formula & system & functional & remark & result \\
\hline
Mo$_2$N/β-Ga$_2$O$_3$(001) & - & r2SCAN & - & interfacial energy per unit area (γ$_{int}$) 1.14 J/m2 \\
Fe(110) (Im$\bar{3}$m)/SrMoO$_4$(112) (I4$_1$/a) junction & - & r2SCAN+rVV10 & - & closest atomic contact across the interface 1.94 Å; potential step due to the interface dipole 0.95 eV \\
Al(001)/GaAs(001) interface with As termination and Te on the As site & sheet concentration of 1.56×10¹⁴ atoms/cm² & HSE06 & the reference site may not be converged; an idealized interface; the same calculation in r2SCAN failed its lab check on Si and Ge & energy to transfer the dopant from the GaAs interior to the interface -1.06 eV \\
SiO$_2$(01$\bar{1}$1) (P3$_2$21)/Ca$_2$SiO$_4$(100) (Pnma) heterojunction & - & r2SCAN+rVV10 with HSE06 band edges & - & VBM of SiO$_2$ relative to Ca$_2$SiO$_4$ -1.66 eV; CBM of SiO$_2$ relative to Ca$_2$SiO$_4$ 0.27 eV \\